Computed values

With DFT (r2SCAN), we obtain for AgPa2NbO8 (I-4, no. 82) an electron mass m* in the basal (ab) plane of 4.3 m_e.

With r²SCAN+U, we obtain for CoTe6O13 (P-1, no. 2) a conduction-band effective mass 24° off the bc-plane normal of 3.5 m_e, an effective mass of electrons at an angle of 15° to [01−1] of 5.0 m_e and an effective mass of electrons at an angle of 15° to [111] of 6.8 m_e.

With r²SCAN+rVV10, we obtain for PaAsS4 (C2, no. 5) an electron m* (∥ c) of 2.1 m_e and a me* along b of 3.3 m_e.

Calculations on Ag2GeTeO6 (R3, no. 146) with DFT (r2SCAN) yield an electron mass m* in the basal (ab) plane of 0.28 m_e and an electron m* (∥ c) of 0.30 m_e.

With DFT (r2SCAN), we obtain for Li2PdF4 (P21/c, no. 14) a me* along b of 4.5 m_e and a conduction-band effective mass 12° off the bc-plane normal of 41 m_e.

Calculations on CdHPO3 (R-3, no. 148) with DFT (r2SCAN) yield an electron mass m* in the basal (ab) plane of 0.53 m_e and an electron m* (∥ c) of 0.49 m_e.

With DFT (r2SCAN), we obtain for MnPd3O8 (R-3m) an electron mass m* in the basal (ab) plane of 1.7 m_e and an electron m* (∥ c) of 1.2 m_e.

Calculations on KCuHfSeS2 (Cmcm) with DFT (r2SCAN) yield a me*[100] of 0.27 m_e, an electron m* (∥ c) of 3.9 m_e and a me* along b of 15 m_e.

Calculations on Li2CeNpS4 (P2/m, no. 10) with DFT (r2SCAN) yield an effective mass of electrons at an angle of 5° to [10−1] of 0.68 m_e, a [101]-direction electron mass of 0.75 m_e and a me* along b of 0.82 m_e.

With r²SCAN+rVV10, we obtain for Sc2CF2 (R-3m, no. 166) an electron mass m* in the basal (ab) plane of 0.51 m_e and an electron m* (∥ c) of 4.2 m_e.

With DFT (r2SCAN), we obtain for NaLi2(NH)(NH2) (Pm) an effective mass of electrons at an angle of 7° to [10−1] of 0.43 m_e, a me* along b of 0.48 m_e and an effective mass of electrons at an angle of 20° to [101] of 0.59 m_e.

With DFT (r2SCAN), we obtain for SrAl4O7 (Pmn21, no. 31) a me* along b of 0.43 m_e, a me*[100] of 0.44 m_e and an electron m* (∥ c) of 0.44 m_e.